Computed values

Calculations on Ni$_3$Mn$_2$Si$_3$ (P2$_1$/m) (spin polarization neglected) with DFT-r2SCAN yield a volume of 11.1 Å³ per atom.
Calculations on Ge3N4 (Pnma) with DFT-r2SCAN yield a formation energy from the elements of 0.06 eV atom⁻¹. Measurements on Ge3N4 (phase not stated) find a formation enthalpy of -65.3 kJ/mol (298 K).
Calculations on TiRu2P3 (Pnma) with r²SCAN+rVV10 yield a formation energy from the elements of -0.83 eV atom⁻¹.
With DFT-r2SCAN, we obtain for the Ti$_2$ScN$_2$ (011) surface (Immm) a work function φ of 3.71 eV.
With DFT-r2SCAN, we obtain for GaSc$_2$Sr$_2$BaLiAs$_2$O$_5$ (Cmme) a calculated band gap of 1.56 eV.
With DFT-r2SCAN, we obtain for the TiPt$_3$Rb$_2$I$_6$Cl$_6$ (212) surface (P$\bar{1}$) an E$_{surf}$ of 0.09 J/m2.
With r²SCAN+U, we obtain for V$_2$CoNiO$_7$ (Cc) a magnetization M of 0.00 μ_B/atom.
With r²SCAN+U, we obtain for NiAs$_2$O$_4$ (P4$_2$/mbc) a density of 4.70 g/cm³ and a formation energy with respect to competing phases of -40 meV per atom.
With r²SCAN+U, we obtain for Ru$_2$CuO$_6$ (Pbcn) a noncollinear stabilization energy relative to the most stable collinear configuration of 0.0 meV per magnetic atom, a stabilisation energy of non-collinear magnetic order at fixed crystal structure of 0.0 meV per magnetic atom, a noncoplanar energy gain ΔE vs. the lowest collinear or coplanar spin arrangement of 0.0 meV per magnetic atom, a stabilisation energy of the lowest-energy order found (collinear or non-collinear) with respect to the candidate's own magnetic order of 0.0 meV per magnetic atom, a net moment per magnetic atom from an unconstrained noncollinear calculation of 0.00 Bohr magnetons and a magnetization allowing for noncollinear spins of 0.00 T.
Calculations on Cu$_3$Lu$_5$O$_{12}$ (I2$_1$3) with r²SCAN+U yield a G of 58 GPa and a Young's modulus of 151 GPa.
With DFT-r2SCAN, we obtain for Ta$_2$ZnN$_4$ (P2$_1$2$_1$2$_1$) a formation energy from the elements of -1.00 eV atom⁻¹.
With DFT-r2SCAN, we obtain for V$_8$Sr$_8$O$_{23}$ (I4/mmm) a density of 5.34 g/cm³, a formation energy with respect to competing phases of 1 meV per atom, a cohesive energy per atom of 6.00 eV atom⁻¹ and a total density of states (TDOS) at E$_F$ of 0.14 per eV per atom.
Calculations on the Pd$_2$Li$_2$H (100) surface (Cmce) with DFT-PBEsol yield a work function φ of 3.12 eV.
With DFT-r2SCAN, we obtain for AgTa$_3$Si (P4/nmm) a volume of 16.8 Å³ per atom.
With DFT-r2SCAN, we obtain for V3SnSb2 (P21/m) a compression modulus of 84 GPa.
Calculations on BeMgH$_4$ (Pnma) with DFT-r2SCAN yield a formation energy from the elements of -0.18 eV atom⁻¹.
With r²SCAN+DMFT at 600 K, paramagnetic, we obtain for LaNiO2 (C2/m) (double counting: following, bands: r2scan, kelvin: 600) a paramagnetic DFT+DMFT gap of 2.1 eV, a maximum persistent local moment μ$_{loc}$ (one Cartesian component, paramagnetic DMFT) of 1.03 Bohr magnetons and a largest unscreened (instantaneous) local moment along one axis within DMFT of 1.17 Bohr magnetons.
Calculations on AlZn$_4$AgNi$_4$ (P4/mmm) with r²SCAN+rVV10 yield a formation energy from the elements of -0.29 eV atom⁻¹.
With the RPA on the volume (on r²SCAN's orbitals), we obtain for Ba3H4 (P63/mcm) a V$_{RPA}$ of 22.66 Å³ per atom.
With DFT-r2SCAN, we obtain for Ca3ScAlSb4 (P1) a formation energy from the elements of -0.99 eV atom⁻¹.
Calculations on Zn$_3$TeO$_6$ (R3) with DFT-r2SCAN yield a density of 6.50 g/cm³, a formation energy with respect to competing phases of 30 meV per atom and a cohesive energy per atom of 3.82 eV atom⁻¹.
With r²SCAN+U+rVV10, we obtain for Cr2(CO3)3 (P-3c1) a magnetization M of 0.00 μ_B/atom.
With DFT-r2SCAN, we obtain for AlGaCo$_3$Mn (P3m1) a density of 7.80 g/cm³, a formation energy with respect to competing phases of 15 meV per atom, a cohesive energy per atom of 4.29 eV atom⁻¹ and a total density of states (TDOS) at E$_F$ of 0.27 per eV per atom.
With r²SCAN+rVV10, we obtain for SnSbTe (R$\bar{3}$m) a volume of 32.8 Å³ per atom.
With DFT-r2SCAN, we obtain for SrMnRuO5 (C2) a largest atom-resolved magnetic moment of 3.03 Bohr magnetons, a volume magnetization μ$_{0M}$ of 0.00 T and a ferromagnetic stabilization energy relative to the lowest competing magnetic order of -137 meV per magnetic atom.
With DFT-r2SCAN, we obtain for Zr$_6$O$_2$N (Pnnm) a compression modulus of 168 GPa.
Calculations on InV$_2$Ta (R$\bar{3}$m) with DFT-r2SCAN yield a largest atom-resolved magnetic moment of 2.37 Bohr magnetons, a volume magnetization μ$_{0M}$ of 0.01 T and an absolute spin polarisation at the Fermi level of 63 %.
Calculations on the orthorhombic Ca$_2$Si (100) surface (Pnma) with DFT-r2SCAN yield an E$_{surf}$ of 0.75 J/m2.
With DFT-r2SCAN, we obtain for GaRuNbO6 (P42nm) a formation energy from the elements of -2.05 eV atom⁻¹.
Calculations on Tc$_2$InCuO$_6$ (R3) with r²SCAN+U yield a volume of 11.2 Å³ per atom.
Calculations on Mn$_3$SiO$_8$ (P2/m) with r²SCAN+U yield an energy gain ΔE of the spin-spiral (SS) state vs. the lowest collinear state of 1.4 meV per magnetic atom, a spin-spiral rotation angle per unit length of 253 ° per nm, a pitch length of the magnetic spiral of 14 angstrom and a spin-spiral turn angle between the closest neighbors that turn, measured from collinear alignment of 71 °.
With DFT-r2SCAN, we obtain for RhCo$_2$Si (P$\bar{3}$m1) (remark: the magnetic order is undecided) a largest atom-resolved magnetic moment of 2.08 Bohr magnetons, a volume magnetization μ$_{0M}$ of 0.82 T, an absolute spin polarisation at the Fermi level of 53 % and a ferromagnetic stabilization energy relative to the lowest competing magnetic order of 0.0 meV per magnetic atom.